Compound	Space group	System	Theory	Result
Ru2Rh3Co5	P3m1, trigonal	substitutional Fe impurity at the Co site (site 5 of 5), Fe doping level: 20%	DFT (LDA)	near-Fermi-level density of states (DOS, window half-width ≈ 0.4 eV) 1.282 states/eV per atom; spin polarisation near the Fermi level -0.92 %; net μ_spin per cell 5.988 μ_B; largest on-site spin moment 1.543 μ_B
ordered Ba0.25Ca0.75Al2	Cm, monoclinic	-	HISS	near-Fermi-level density of states (DOS, window half-width ≈ 0.4 eV) 0.412 states/eV per atom
Hf5ZrC6	P-3m1	-	DFT-PBEsol	near-Fermi-level density of states (DOS, window half-width ≈ 0.4 eV) 0.150 states/eV per atom
LaRh3Ga2	P6/mmm, hexagonal	-	AM05	near-Fermi-level density of states (DOS, window half-width ≈ 0.4 eV) 0.507 states/eV per atom